First-principles data

According to optB88-vdW, monoclinic Mo2TiTa [C2/m] has a density of states within about 0.2 eV of the Fermi level of 1.116 states/eV per atom and a mean Fermi velocity of 4.568 10⁵ m/s.
At the vdW-DF2 level, tetragonal ZnLuNO [P4/mmm] shows a density of states within about 0.2 eV of the Fermi level of 0.018 states/eV per atom.
According to optB86b-vdW, orthorhombic scandium disilicide [Cmcm] (on the lattice of ScGe2) has a density of states within about 0.2 eV of the Fermi level of 0.425 states/eV per atom.
At the r²SCAN-L level, face-centered cubic rhodium shows a density of states within about 0.2 eV of the Fermi level of 1.386 states/eV per atom and a mean Fermi velocity of 5.845 10⁵ m/s.
According to r²SCAN, CuTe [P42/mnm] has a density of states within about 0.2 eV of the Fermi level of 0.776 states/eV per atom.
At the r²SCAN level, MgRhZn [Amm2] (+2% biaxial strain in the (100) plane) shows a density of states within about 0.2 eV of the Fermi level of 0.245 states/eV per atom, an energy relative to the unstrained cell of 8.072 meV/atom and a mean in-plane stress, positive in tension of 4.227 GPa.
At the MS-B86bl level, Mn2PtGe [P4/mmm] shows a density of states within about 0.2 eV of the Fermi level of 0.656 states/eV per atom, a mean Fermi velocity of 2.896 10⁵ m/s, a spin polarisation near the Fermi level of -0.73 % and a largest spin moment on one atom of 2.838 μB.
According to HSE06, cubic Mo5W3 [Im-3m] has a density of states within about 0.2 eV of the Fermi level of 0.411 states/eV per atom.
At the PBEsol level, Ti2Ag [I4/mmm] (+2% uniaxial strain along [100], other dimensions held) shows a density of states within about 0.2 eV of the Fermi level of 0.708 states/eV per atom, a mean Fermi velocity of 3.247 10⁵ m/s, an energy relative to the unstrained cell of 3.624 meV/atom and a uniaxial stress, positive in tension of 3.710 GPa.
At the LDA level, orthorhombic RuPt5Ge2Si [Amm2] shows a density of states within about 0.2 eV of the Fermi level of 0.440 states/eV per atom.
At the r²SCAN+rVV10 level, rhombohedral InY2S [R-3m] shows a density of states within about 0.2 eV of the Fermi level of 0.451 states/eV per atom.
According to HSE06, trigonal AlGa2BSb4 [P3m1] has a density of states within about 0.2 eV of the Fermi level of 0.023 states/eV per atom.
According to PBEsol, hexagonal SnCuZr [P63mc] (+1.5% biaxial strain in the (0001) plane) (remark: doubtful) has a density of states within about 0.2 eV of the Fermi level of 0.351 states/eV per atom.
According to r²SCAN, orthorhombic NbW2 [Cmcm] (+1.2% biaxial strain in the (100) plane) has a density of states within about 0.2 eV of the Fermi level of 0.425 states/eV per atom, an energy relative to the unstrained cell of 7.390 meV/atom and a mean in-plane stress, positive in tension of 5.864 GPa.
At the WC level, LaPt2CuSi2 [P-3m1] (on the lattice of LaPt2PdSi2) shows a density of states within about 0.2 eV of the Fermi level of 0.550 states/eV per atom.
At the LAK level, orthorhombic niobium [Fddd] shows a density of states within about 0.2 eV of the Fermi level of 1.028 states/eV per atom and a mean Fermi velocity of 5.883 10⁵ m/s.